DFT results

- zinc tin oxide ZnSn$_3$O$_4$ (P4mm, #99): DFT-LDA formation enthalpy -1.4 eV per atom